DFT results

Compound  Symmetry  System  Method  Remark  Result
the Σ19 (532)[-111] symmetric tilt grain boundary in diamond-cubic Si  -  -  HSE06  not checked against measurements  W_sep 2.47 J/m2
non-crystalline In–Ga–Zn oxide with [In]:[Ga]:[Zn] = 1:3:2  -  O atom (bonded to 2 In, 1 Ga and 1 Zn; 3.31 Å from the defect) at interstitial H (charge -1; as a hydroxyl; nearest metals Ga at 2.4 Å, Ga at 2.4 Å, In at 2.6 Å, In at 2.6 Å and Ga at 3.0 Å)  r2SCAN  not checked against measurements; a learned potential made the glass; it may ionize in a larger cell; metals trap two of the electrons, and in HSE06 such forms are almost never as stable as charge +1; without the cell's charged background, about 0.2 eV higher per unit of positive charge; with the core hole its sign may differ  O 1s XPS binding energy shift (initial-state approximation) referenced to the mean of all O sites in the defect-free film 0.04 eV; initial-state O 1s core-level binding energy shift relative to the same atom in the defect-free structure -0.50 eV
amorphous InGaZnO4 bearing 6.9 OH groups per square nanometer  -  surface Zn atom (bonded to 3 O, and to O of the adsorbate; 0.8 Å below the adsorbate-free surface's top heavy atom) beside intact adsorbed MoO2Cl2, coverage = 0.86/nm2  HSE06 ΔSCF on r²SCAN+rVV10 geometries  its lab check passed, but had no case like this; one small patch, and a learned potential made the glass; the surface is metastable, as it has a lower form; partly dissociated, with a bond stretched by over 18%; its calibration, in a metal, may not carry over; at best metastable, as a reacted form is lower; a bond of the surface opens  E_B(Zn 2p3/2) (adsorbate-free surface E_vac = 0, calibrated to one experimental line) 1026.24 eV
reaction Ru(C2H5)Cp(CO)2(g) + 7 NH3(g) → Ru(s) + 7 HCN(g) + 2 CO(g) + 12 H2(g)  -  -  RPBE//rev-vdW-DF2  this method missed its lab check, putting depositions too far uphill  reaction energy from total electronic energies 15.74 eV; ΔG_rxn (200 °C, each gas at 1 bar) 4.55 eV; ΔG_rxn (300 °C, each gas at 1 bar) 2.82 eV; ΔG_rxn (400 °C, each gas at 1 bar) 1.06 eV
one Cr atom on free-standing monolayer 1H-WS2 with two S vacancies, one in each face and as close as they can be  -  -  r²SCAN+rVV10  this method missed its lab check  binding strength at the deepest site, measured from the isolated atom (positive if bound) 2.41 eV; E_TS − E_free atom for penetration through the sheet 1.30 eV; adsorption energy at the most stable site relative to bulk Cr, negative if more stable than the bulk 1.34 eV; energy relative to bulk Cr at the transition state for passing through 5.05 eV; ΔE at the most stable site, relative to an adatom on the defect-free sheet -1.37 eV; energy at the through-sheet saddle point with respect to an adatom on the defect-free sheet 2.34 eV
hydroxylated monoclinic HfO2(-111), with 2.3 terminal OH and 2.3 bridging OH per nm²  -  surface Hf atom (bonded to 6 O, and to N of the adsorbate; 1.8 Å below the adsorbate-free surface's top heavy atom; one of 2 alike) beside the adsorbed product of the step O-Hf(C5H5)(NMe2)2* + O3 → O-Hf(C5H5)(NMe2)(NMeCH2-OOOH)* (earlier: HfCp(NMe2)3 binds at O-H and loses NMe2 as HNMe2), coverage 0.76 per nm²  HSE06 ΔSCF on r²SCAN+rVV10 geometries  its lab check passed, but had no case like this; its calibration, in a metal, may not carry over; the product may have lower forms; less sure for a transition metal in a compound  E_B(Hf 4f7/2) (adsorbate-free surface E_vac = 0, calibrated to one experimental line) 21.33 eV
an O vacancy in amorphous In-Ga-Zn oxide (In:Ga:Zn = 4:1:1)  -  174-atom sample no. 5, Fermi level at the conduction band minimum, against ½O2  HSE06  a learned potential made the glass; not checked against measurements; corrected for the glass's own relaxation  formation energy at the most stable site in charge state +2 1.59 eV
gaseous AsCl2(NCO)⁺  -  doublet, cation of: dichloro(isocyanato)arsine  ωB97X-D3(BJ)  -  shortest As–Cl bond length (central atom to ligand) 2.070 Å; maximum centre-to-ligand As–Cl distance 2.084 Å; interatomic distance d(As-N) 1.754 Å; ∠Cl–As–Cl 109 degrees; min ∠Cl-As-N 105 degrees; maximum Cl-As-N angle 110 degrees
Au  Fm-3m  Sb on Au's site at the intrinsic stacking fault on (111)  r²SCAN (VASP)  this method missed its lab check  change in fault energy per 1% of sites, estimated for a dilute random solid solution -5.4 mJ/m²
alpha-quartz SiO2  -  C_i center, total magnetic moment 0 μB for q = 0 and 1 μB for q = -1  HISS  such values missed their lab check  vertical transition energy for radiative electron capture, initial charge state 0 0.83 eV; E_abs for electron photoemission to the conduction band from q = -1 (vertical) 4.93 eV; vertical emission energy for radiative capture of a hole by the defect in charge state -1 4.05 eV; vertical photoionization energy for hole emission from charge state 0 8.14 eV
two-dimensional GeS monolayer with the SnS-type lattice  -  at +2% strain along the armchair axis with the other axis held, in a form with the cell's two metals shifted opposite ways, on the polar form's lattice  LDA  not checked against measurements  energy measured from that of the polar phase 112.37 meV per 4-atom cell
monoclinic (P21/c) ZrO2 with Ca on 3.12% of the cation sites and compensating vacancies on 1.56% of the O sites  -  clamped to the polar phase's (001) plane at -1% biaxial strain, in its own lowest orientation, one quasi-random Zr31CaO63 cell  LDA  not checked against measurements  pseudocubic short-axis length 4.970 Å; intermediate pseudo-cubic cell parameter 5.162 Å; largest pseudocubic lattice parameter 5.293 Å